Within r2SCAN+rVV10, the band of the scissor of CH2 bonded to C and N (mixed with the antisymmetric deformation of CH3 bonded to C; 2 modes per cell) at the reacting site after the step O-H* + SiMe3(NEt2) → O-SiMe2(NEt2)* + CH4 on α-cristobalite SiO2(101) with a single-silanol density of 4.9 nm⁻² (cell covering 1.6 square nanometres) (remark: not checked against measurements; the product may have lower forms) is found to have an IIR per cell (E ⊥ surface) of 0.8 km/mol.